Calculated properties

Te(10-10) on top of GdNbO4(010) / r2SCAN+rVV10 with HSE06 band edges (remark: 4f levels left out) / valence band step from GdNbO4 to Te: 3.68 eV / conduction band step from GdNbO4 to Te: -1.09 eV
HfS2(0001) on top of GeS(100) / r2SCAN+rVV10 with HSE06 band edges / valence band step from GeS to HfS2: -1.25 eV / conduction band step from GeS to HfS2: -1.09 eV
BaSrTi2O6(100) [perovskite (110)] on top of La2Si2O7(011) / r2SCAN+rVV10 with HSE06 band edges / valence band step from La2Si2O7 to BaSrTi2O6: 0.00748 eV / conduction band step from La2Si2O7 to BaSrTi2O6: -3.64 eV
rhombohedral BaTiO3(11-20) on top of CaP(10-10) / r2SCAN+rVV10 with HSE06 band edges / valence band step from CaP to BaTiO3: -2.73 eV / conduction band step from CaP to BaTiO3: -0.0853 eV
Cmc21 Bi2GeO5(100) on P21/m ZrS3(001) / r2SCAN+rVV10 with HSE06 band edges / valence band step from ZrS3 to Bi2GeO5: -1.05 eV / conduction band step from ZrS3 to Bi2GeO5: 0.520 eV
Cu2HgSiSe4(010) on top of Ba2ZrO4(001) / r2SCAN+rVV10 with HSE06 band edges / valence band step from Ba2ZrO4 to Cu2HgSiSe4: 1.13 eV / conduction band step from Ba2ZrO4 to Cu2HgSiSe4: -2.44 eV
Li2Se(111) on top of rhombohedral Al2O3(0001) / r2SCAN+rVV10 with HSE06 band edges / valence band step from Al2O3 to Li2Se: 2.19 eV / conduction band step from Al2O3 to Li2Se: -2.33 eV
LaCuO2(01-12) on top of ZnSe(100) / r2SCAN+rVV10 with HSE06 band edges / valence band step from ZnSe to LaCuO2: -0.934 eV / conduction band step from ZnSe to LaCuO2: 0.541 eV